Simulation summary

formula	symmetry	method	density [g/cm³]	energy above competing phases [meV/atom]	cohesive energy [eV/atom]
Rb2Sn2O3	P42/nnm	r2SCAN meta-GGA	4.67	-62	3.93